Simulation summary

MACE-MPA-0+D3(BJ) (machine-learned potential) run on SiGeO4 (P63) (remark: doubtful: the cell and its end members may not have kept one structure) finished: energy of mixing from SiO2 and GeO2 in the P6322 structure = 8.703 meV/atom